Within LDA, a Ca dopant on an Y site (Ca_Y) in YGa5Al (P4/mmm, No. 123) (25% Ca substitution) is found to have a density of states N(E) averaged over approximately EF ± 0.4 eV of 0.369 states/eV per atom. A Nb dopant on a Zr site (Nb_Zr) (site 2 of 3) in Zr3W3Al2C4 (P3m1, No. 156) (1-in-12 replacement) was studied in r2SCAN+SOC, where its density of states N(E) averaged over approximately EF ± 0.4 eV equals 0.394 states/eV per atom. Within optB88-vdW, a neutral V vacancy in HfZrV4 (F-43m) (24-atom cell) is found to have a density of states N(E) averaged over approximately EF ± 0.4 eV of 1.667 states/eV per atom. Within HSE06, a Ta dopant on a Ca site (Ta_Ca) (next to 6 Ge) in CaInGe (P6_3/mmc, No. 194) (1-in-12 replacement) is found to have a density of states N(E) averaged over approximately EF ± 0.4 eV of 0.240 states/eV per atom.